DFT results

Compound & Symmetry & Method & Mean Bader effective charge Q$_B$ of Ba [e] & Mean Bader effective charge Q$_B$ of Rh [e] & Mean Bader effective charge Q$_B$ of Ag [e] \\
\hline
Ba6RhAg2 & P21/c & DFT-r2SCAN & 0.82 & -1.87 & -1.54 \\